DFT-r2SCAN run on ordered CdS0.6Se0.4 (Cm, #8), neutral antisite Cd on the Se sublattice (Cd_Se) (site 1 of 2), pure-element reservoirs, 30-atom supercell finished: formation energy = 4.02 eV
DFT (LDA) run on ZrNbC2 (R-3m, #166), neutral Zr vacancy defect (Vac_Zr), pure-element reservoirs, 28-atom supercell (remark: doubtful: it includes the strain energy of another functional's geometry) finished: formation energy = 7.35 eV
optB88-vdW run on Li2Ga2SiGe (P-4m2), neutral Si vacancy, 24-atom cell, from the pure elements (remark: doubtful: it includes the strain energy of another functional's geometry) finished: formation energy = 1.14 eV
DFT-PBE run on NiAs-type PtSb (P63/mmc), neutral Sb vacancy, 32-atom cell, Sb-rich finished: formation energy = 1.56 eV
SevenNet-l3i5 (machine-learned potential) run on GaAlNP (P3m1), neutral Ga-on-N antisite, 36-atom cell, from the pure elements finished: formation energy = 1.88 eV
PBE+D3(BJ) run on PdTa2S3Se3 (Cm, #8), neutral Ta vacancy defect (Vac_Ta) (next to 4 S and 3 Se), pure-element reservoirs, 27-atom supercell finished: formation energy = 5.89 eV
DFT (LDA) run on WMoSi4 (Cmmm), neutral Si-on-Mo antisite, 48-atom cell, from the pure elements finished: formation energy = 5.62 eV
DFT-PBE run on WMo2S2Se4, neutral W-on-Se antisite (next to 1 Mo and 2 W) in a sheet, 27-atom cell, from the pure elements finished: formation energy = 6.15 eV
SevenNet-l3i5 (machine-learned potential) run on ordered Hf0.5Zr0.5O2 (Pc, #7), neutral O vacancy defect (Vac_O) (site 1 of 4), pure-element reservoirs, 24-atom supercell finished: formation energy = 6.62 eV
SevenNet-l3i5 (machine-learned potential) run on Ruddlesden–Popper Sr3Ti2O7, neutral Ti vacancy defect (Vac_Ti), pure-element reservoirs, 24-atom supercell finished: formation energy = 14.68 eV
DFT-PBE run on ordered In0.5Ga0.5AlO3 (R3, #146), neutral antisite In on the Al sublattice (In_Al) (site 2 of 2), pure-element reservoirs, 40-atom supercell finished: formation energy = 4.19 eV
PET-OMat-S (machine-learned potential) run on LiCaN (Pnma, #62), neutral Ca vacancy defect (Vac_Ca), pure-element reservoirs, 24-atom supercell finished: formation energy = 4.10 eV